Mo(110)-(2×1) with 0.5 ML of O in threefold hollow sites, C atom (in C4H9S; bonded to 2 H, C and S) of reacted BuSH (split into C4H9S (on Mo) and H (on Mo)), coverage = 0.89/nm2 by PBEsol ΔSCF on r2SCAN+rVV10 geometries (remark: its lab check passed, but had no case like this; other products may be lower) → core-level C 1s binding energy (from the Fermi level, calibrated to one measured line) 284.67 eV
the gas-phase insertion MoO2Br2 + SiCl2 → MoO2(SiBrCl2)Br by ωB97X-D3(BJ) (remark: a species has a lower, rearranged form) → Hirshfeld charge on the Mo in the product 0.74 e, Hirshfeld charge on the Si in the product 0.18 e
wurtzite AlN with Mg on 16.7% of the cation sites and Ta on 8.33% of the cation sites, (0001) film at +2% biaxial strain, one quasi-random Al36Mg8Ta4N48 cell, single domain by DFT-r2SCAN (remark: the same calculation in r2SCAN+rVV10 missed its lab check) → piezoelectric constant d33,f of a clamped film (along its normal) 10.06 pm/V
YSi [Cmcm], Y vacancy by DFT-r2SCAN (remark: this method missed its lab check on diffusion in compounds) → migration barrier (along a) 2.16 eV, activation energy of diffusion, formation plus migration (along a, stoichiometric crystal at 300 °C) 4.24 eV, migration barrier (along c) 2.16 eV, activation energy of diffusion, formation plus migration (along c, stoichiometric crystal at 300 °C) 4.24 eV
bare Ru(0001), reaction [C6H17NSi2]H* + Ru(EtCp)2 → [C6H17NSi2]Ru(EtCp)* + EtCpH (Ru(EtCp)2 = bis(ethylcyclopentadienyl)ruthenium) at a full inhibitor layer of hexamethyldisilazane (bound by SiMe3(NHSiMe3) → Si2C6H18N* + ½ H2; 1.9 per nm²), 1.57 nm² cell, gas at 10 Pa by transition-state theory on optB88-vdW//r2SCAN+rVV10 (remark: not checked against measurements; with estimated vibrations) → log10 of the net rate per site in s⁻¹, ignoring competing reactions (150 °C) -26.3, log10 of the net rate per site in s⁻¹, ignoring competing reactions (250 °C) -21.1, log10 of the net rate per site in s⁻¹, ignoring competing reactions (350 °C) -17.5
Si [Fd-3m], cleavage on the (111) plane, interlayer spacing 2.36 Å at the cleavage plane by DFT-r2SCAN → traction (at a rigid opening of 1.4 Å) 15.0 GPa, traction (at a rigid opening of 1.9 Å) 4.78 GPa, traction (at a rigid opening of 2.6 Å) 1.31 GPa, traction (at a rigid opening of 3.6 Å) 0.21 GPa
α-cristobalite SiO2(101) slab with single (Q3) silanols at a coverage of 4.9 nm⁻², surface O atom (bonded to Si, and to W of the adsorbate; 0.4 Å below the adsorbate-free surface's top heavy atom) beside the adsorbed product of the step O-H* + W(NtBu)2(NMe2)2 → O-W(NtBu)2(NMe2)* + HNMe2, coverage = 0.61/nm2 by PBEsol ΔSCF on r2SCAN+rVV10 geometries (remark: its lab check passed, but had no case like this; the product may have lower forms) → core-level O 1s binding energy (from the vacuum level of the adsorbate-free surface, calibrated to one measured line) 536.96 eV, core-level O 1s binding-energy shift (relative to the substrate's own line) -0.98 eV
N_O in amorphous In-Ga-Zn-O (In:Ga:Zn = 2:3:1), site-averaged (n = 6), host O bonded to 1 In and 2 Ga before substitution by DFT-HSE06 (remark: a learned potential made the glass; not checked against measurements, and a related check on crystals missed; the RPA puts such levels lower in energy) → transition level below conduction band (+1/-1) 1.08 eV